Calculated properties

bilayer of BiTeCl (Te-Bi-Cl from the bottom) on BiTeCl (Cl-Bi-Te from the bottom) midway between AcB CaB and AcB AbC stacking, sites labeled bottom to top, uppercase for anions and lowercase for cations by HSE06-D3(BJ) on r2SCAN+rVV10 geometries (remark: not checked against measurements; sensitive to the layer spacing, which this method didn't relax) => energy relative to AcB CaB stacking 38.95 meV per unit cell
Mo thermal ALD on Mo(111) with MoOCl4 as the precursor and Si2H6 as the co-reactant, doses: 10 Pa for 2 s then 100 Pa for 10 s, with 5 s purges by a mean-field microkinetic model on r2SCAN+rVV10//rev-vdW-DF2 (worse than guessing on published processes) (remark: this model missed its lab check; some by-products' volatility is assumed; etching; that may be false, as this functional puts deposition too far uphill) => net number of Mo atoms deposited per unit area per cycle at 300 °C -0.78 atoms/nm², net number of Mo atoms deposited per unit area per cycle at 400 °C -2.2 atoms/nm²
H-covered Si(111) (one H on each first-layer Si) after incorporating 1.7 HF units per nm² of surface, recoil ejection of Si from the surface, kick along the outward normal to the Si atom and not to its ligands, which has 1 Si-Si, 2 Si-F and 1 Si-H bonds to the surface or its ligands and lies 0.65 Å below the highest atom, 1.15 nm² cell at 0 K by r2SCAN molecular dynamics (remark: this method missed its lab check on differences between elements' cohesive energies; may be off, as the trajectory didn't conserve energy well; it passes close to another atom) => threshold recoil energy at which the Si leaves as SiHF2 5.08 eV
amorphous oxide with a metal composition of In:Ga:Zn = 1:4:1, O atom (bonded to 1 In and 2 Ga at 1.85 to 2.12 Å), pristine, quenched model 3 by r²SCAN (remark: such values missed their lab check; a learned potential made the glass) => ¹⁷O quadrupolar coupling constant C_Q 5.60 MHz, electric field gradient asymmetry parameter 0.51
the gas-phase ligand exchange Ta(CH3)3Cl2 + GeH4 → TaH(CH3)2Cl2 + GeH3CH3 by ωB97M-V//ωB97X-D3(BJ) (remark: not checked against measurements) => Δ‡H at 298 K (singlet PES, referenced to separated reactants) 143.7 kJ mol⁻¹
Cu interstitial in a-HfAl2O5, charge: +1, configurational average over supercells by r²SCAN (remark: a learned potential made the glass) => Bader atomic charge of Cu at the migration starting point 0.67 e, total spin moment at the initial state (IS) of the hop 0.0 μB, nearest-neighbor distance of Cu in the initial state of migration 1.91 angstrom, strain energy of the glass in the initial state of migration 0.43 eV
polar orthorhombic (Pca21) HfO2 with Y on 6.25% of the cation sites and compensating vacancies on 1.56% of the O sites, ε = -3% (biaxial), (111) film, Hf30Y2O63 SQS supercell, uniform P reversal, spacer and polar layers trading places by r2SCAN+rVV10 => average displacement of the anions with respect to the cations 0.573 angstrom, path-averaged effective charge of an anion -1.96 e
perovskite cell of 8 BaTiO3 units with co-substitution of 1 Ti by Sc and 1 O by F, stress-free monoclinic Cm phase, most stable ordering found, pseudocubic frame with a ≤ b ≤ c by PBEsol on r2SCAN+rVV10 geometries (remark: not checked against measurements) => average Born effective charge of Ba along the a axis 2.75 e, average Born effective charge of Ba along the b axis 2.75 e, ⟨Z*cc⟩ of Ba 2.87 e, average Born effective charge of Ti along the a axis 6.17 e, average Born effective charge of Ti along the b axis 6.17 e, ⟨Z*cc⟩ of Ti 5.48 e
short-circuited Ir(111)/Hf0.5Zr0.5O2(111)/Ir(111) capacitor with the film in the ferroelectric Pca2_1 phase, 6 cation planes thick, ordered alloy, fcc Ir strained to fit the film, abrupt single-domain model, polarization counted from cubic fluorite, polarized from bottom to top, with one O vacancy just above cation plane 1 from the bottom (by its place in the cubic fluorite), on a site that is fourfold in the bulk, one per 45 Å², neutral cell, planes counted from the interface that the polarization points away from by r2SCAN+rVV10 (remark: not checked against measurements) => Fermi-level-referenced band shift from the defect at cation plane 1 0.03 eV, Fermi-level-referenced band shift from the defect at cation plane 2 -0.33 eV, Fermi-level-referenced band shift from the defect at cation plane 3 -0.24 eV, Fermi-level-referenced band shift from the defect at cation plane 4 -0.15 eV, Fermi-level-referenced band shift from the defect at cation plane 5 -0.09 eV, Fermi-level-referenced band shift from the defect at cation plane 6 -0.03 eV
amorphous SiOCN with 11% H (modelled as Si40O40N18C10H14), reaction Si-C + H2S → Si-SH + H-C of one molecule with one Si-C bond, at one 1.98 Å bond picked for a low transition state and for a low product, with the attacked Si bonded to 2 O, 1 N and 1 C, and the leaving C to 2 H and 2 Si at angles of 97°, 109° and 140° to the bond by r2SCAN on r2SCAN+rVV10 geometries (remark: not checked against measurements; the glass is a bond-switching model; includes a lasting rearrangement of the glass) => E(pre-reaction complex) − E(empty glass) − E(free molecule) 0.47 eV
α-cristobalite SiO2(101) with a single-silanol density of 4.9 nm⁻², reaction O-H* + SiMe(OMe)3 + H2O → O-SiMe(OMe)2* + MeOH + H2O (first ligand exchange), slab area 1.63 nm² per cell by rev-vdW-DF2//r2SCAN+rVV10 (remark: r2SCAN+rVV10 missed its lab check on barriers) => intrinsic activation energy (adsorbed state to transition state) 1.22 eV, E(TS) − E(separated reactants) -0.50 eV, E(TS) − E(adsorbed products) 1.15 eV, effective activation barrier E_eff (maximum height of any state above any preceding state, desorption included) 1.23 eV
the reaction AlI3* → AlI2* + I* on Al-terminated Al3Ti(110) precovered with 6.4 I per nm², 1.4 nm² cell by optB88-vdW//rev-vdW-DF2 (remark: the same calculation in rev-vdW-DF2 missed its lab check on clean surfaces' barriers; the layer has a lower arrangement that the search missed; the surface itself rearranges; the layer rearranges into a higher form than its reference, and a lower one may exist; only an estimate, as no saddle converged) => ETS − E(gas-phase reactant) 1.38 eV, coverage-induced shift of the transition-state energy from its clean-surface value, both relative to the gas phase 3.76 eV
bare (100) facet of CoO, top Co atom (originally bonded to 5 O) carrying 2 Cl (the surface has 2 H on its O atoms), 1.42 nm^2 surface supercell by r2SCAN+rVV10 => Bader atomic charge of Co 1.17 e, Q_Bader(ligands, total) -1.31 e, outward displacement of the Co atom 1.15 angstrom, minimum Co-surface bond length 1.99 angstrom, number of remaining Co–surface bonds 2
amorphous indium-zinc oxide (5:1 In:Zn), O atom (bonded to 2 In and 1 Zn; to 2 In and 2 Zn without the defect; 2.74 Å from the defect) at an O vacancy holding one H (charge +1; as H on metal; the missing O was bonded to 4 In; nearest metals In at 2.0 Å, In at 2.3 Å, In at 2.5 Å, In at 2.9 Å and Zn at 3.4 Å) by HSE06 on r2SCAN geometries (remark: such values missed their lab check; a learned potential made the glass) => ¹⁷O quadrupolar coupling constant C_Q 4.72 MHz
aqueous AlF2(H2O)-OAl(OH)2(H2O) + OH⁻ reaction (Al–O cleavage, Al2O3 cluster model), hydrolysis reaction, 3 additional explicit waters, etchant concentration 1 mol/L by LC-ωPBE-D3(BJ)/SMD//B3LYP-D4 (remark: this method missed its lab check; the metal has fewer neighbors than in many solids, so may react far more easily than its film; the metal may hold too few waters; ωB97M-V's barriers on metals are below measured ones; forms with a further bridge, which can be much lower, were left out) => Gibbs free energy barrier at 25 °C (largest rise from the reactants or any preceding minimum) 19.7 kJ mol⁻¹, log10 of the per-bond transition state theory rate in s⁻¹ at 25 °C in 1 M etchant 9.3
one extra Ba atom in porous carbon-doped silicon oxide (SiCOH) with two methyl groups for each three Si, charge: +2, configurational average over supercells by r²SCAN (remark: not checked against measurements; the glass is a bond-switching model) => ΔE‡ for 10 Å migration from the lowest-energy site 1.44 eV
InMe3 adsorbed on AlN(10-10), with one NH2 on each top Al and one H on each top N, molecular adsorption, coverage 1.08 nm⁻² by r2SCAN+rVV10 => shortest In-N bond length between adsorbate and surface 2.38 angstrom, largest Δd(In-C) on adsorption 0.028 angstrom
bcc iron (#229), substitutional Sc dopant (Sc_Fe) by RPBE (remark: this method missed its lab check) => diagonal component of the isotropic elastic dipole tensor, P11 = P22 = P33 (positive for lattice expansion) 8.8 eV
In substituting for one Co atom in the top layer of Co/Si-terminated CoSi2(110), relaxed In position: off-site by RPBE on rescaled rev-vdW-DF2 geometries (remark: the same calculation in rev-vdW-DF2 missed its lab check on pure metals) => E_f(In_Co) vs. InH3(g) − 3/2 H2(g) and FM solid Co -0.93 eV, energy of segregation from the corresponding site 3.8 Å deep to this site (negative if favorable) -3.02 eV
C54 TiSi2 (101) twin boundary with interstitial carbon, solute loading 1.24 atoms nm⁻², a the shortest axis, c the longest by RPBE (remark: not checked against measurements) => E_seg (best site, relative to the matching site in bulk TiSi2, negative if bound) -1.00 eV
CH2C(CH2)NC(CH2)N* → CH2C(CH2)N* + CH2CN* step on the Ni/Si-terminated NiSi(010) slab (bulk axes ordered b < a < c) by rev-vdW-DF2 (remark: the barrier may be too low, as DFT didn't follow the whole path) => breaking N-C bond distance at the TS 2.23 angstrom, ν_imag of the transition state (magnitude, slab frozen) 189 1/cm, q_Bader(ads) at the TS -2.42 e, ZPE correction to Ea,fwd -0.09 eV
gaseous SiMe(SiH3), name: methyl(silyl)silicon by G0W0@ωB97X-D3(BJ)//ωB97X-D3(BJ) (remark: not checked against measurements) => BE of occupied level 7 (levels counted from the highest, degeneracies grouped) 22.8 eV
HfB2 (hafnium diboride) (#191), interstitial vanadium atom by PBEsol on r2SCAN geometries (remark: not checked against measurements; may not be converged with the cell's size; it pushes an atom of B off its site) => V defect formation energy (reference: elemental bulk V) 11.12 eV
gaseous WO(CH3)4 by ωB97X-D3(BJ) => electric dipole moment 2.10 D
wurtzite CdS (P6₃mc) containing 1.2×10²¹ cm⁻³ of Br on the S site (6.25% substitution), ordered doping with neutral centers, lattice parameters constrained to undoped r2SCAN+rVV10 values, excluding spin-orbit coupling by LAK on r2SCAN geometries (remark: not checked against measurements) => calculated intrinsic band gap of the host material 2.002 eV
ordered Hf0.5Zr0.5O2 (#7), Si–Sr defect pair (Si_Hf–Sr_Hf), polar orthorhombic phase, Hf and Zr in alternate (001) planes, charge -1, spin 1/2, about C1 symmetry, nucleus: O with 1 Si at 1.68 Å, 1 Zr at 2.25 Å and 1 Sr at 2.62 Å, 2.07 Å from the atom with the most spin by r2SCAN on HSE06 geometries (remark: this charge is never the stable one) => ¹⁷O nuclear quadrupole coupling e²Qq/h 6.40 MHz, Voronoi atomic spin population ρ 0.348 electrons
pristine Cu(111), surface Cu atom (bonded to 9 Cu, and to Al of the adsorbate; level with the adsorbate-free surface's top heavy atom; one of 2 alike) beside the adsorbed product of the step AlCl3 → AlCl2* + Cl*, θ = 1.14 nm⁻² by r2SCAN ΔSCF on r2SCAN+rVV10 geometries (remark: its lab check passed, but had no case like this; the product may have lower forms) => Cu 2p3/2 core-level binding energy relative to EF (calibrated against one experimental peak) 932.99 eV, XPS chemical shift of Cu 2p3/2 from the substrate component 0.19 eV, ΔBE_initial(Cu 2p3/2) vs. substrate peak 0.22 eV, final-state component of the Cu 2p3/2 CLS (referenced to the substrate line) -0.03 eV
wurtzite-phase ZnO(0001) layer between two silver (111) contacts held at the same potential, single-domain film of 8 cation layers, abrupt interfaces, fcc-Ag coherently strained to the film by HSE06 band edges on the r2SCAN+rVV10 line-up (remark: this method missed its lab check; sensitive to the k-mesh; a band edge is near the Fermi level in r2SCAN+rVV10, so carriers may spill into the film) => Schottky barrier for electrons ΦBn (P away from the contact) 0.43 eV, electron SBH at the interface on the head side of the polarization vector 0.09 eV, p-type SBH (polarization away from the interface) 2.12 eV, hole barrier Φh at the interface with positive bound polarization charge 2.47 eV
Ni interstitial in a-Ga2O3, charge: +2, configurational average over supercells by r²SCAN (remark: a learned potential made the glass) => Bader atomic charge of Ni at the migration starting point 1.25 e, total spin moment at the initial state (IS) of the hop 2 μB, nearest-neighbor distance of Ni in the initial state of migration 1.91 angstrom, strain energy of the glass in the initial state of migration 2.79 eV
low-density amorphous InGaZnO4 (5.24 g/cm³), H atom (neighbours Ga at 1.72 Å (which has 4 O), Zn at 1.74 Å (3 O); nearest O at 2.48 and 2.61 Å) at an O vacancy holding one H (charge 0; as H on metal; the missing O was bonded to 2 Ga and 1 Zn; nearest metals Ga at 1.7 Å, Zn at 2.0 Å, Ga at 2.3 Å, Zn at 3.0 Å and Zn at 3.4 Å) by HSE06 on r2SCAN geometries (remark: not checked against measurements; a learned potential made the glass; it may ionize in a larger cell; this form is never the stable one in HSE06) => ¹H isotropic hyperfine coupling constant 8.1 MHz, ¹H hyperfine interaction along the principal axis of weakest coupling 6.9 MHz, second-strongest principal hyperfine coupling to the hydrogen-1 nucleus 7.3 MHz, principal ¹H hyperfine coupling constant of greatest magnitude 10.1 MHz
amorphous gallium-zinc oxide (1:5 Ga:Zn), O atom (neighbours Ga at 1.86 Å (which has 4 O), Zn at 1.96 Å (4 O), Zn at 2.04 Å (4 O), Zn at 2.05 Å (2 O); 2.43 Å from the defect) at an O vacancy with one H 2.6 Å away (charge -1; as H on metal; the missing O was bonded to 1 Ga and 2 Zn; the metals nearest to the vacant site are Zn at 1.4 Å, Zn at 1.5 Å, Zn at 1.8 Å, Ga at 2.5 Å and Zn at 2.9 Å) by r²SCAN (remark: such values missed their lab check; a learned potential made the glass; it may ionize in a larger cell; metals trap two of the electrons, and in HSE06 such forms are almost never as stable as charge +1) => ¹⁷O quadrupolar coupling constant C_Q -2.57 MHz, electric field gradient asymmetry parameter 0.43
an Al vacancy near the interface of SiO2 on the polar faces of Al0.25Ga0.75N, 1.4 Å into the Al0.25Ga0.75N from interface 2, the N face, (000-1), of Al0.25Ga0.75N against SiO2, at a site bonded to 4 N by HISS (remark: one site in one model; the defect moves or rebonds away from this site; includes a wider rearrangement of the stack; not converged with the cell's size; the same calculation in HSE06 missed its lab check) => effective correlation energy U_eff at charge state +3 1.36 eV, effective correlation energy U_eff at charge state +2 0.20 eV, effective correlation energy U_eff at charge state +1 0.54 eV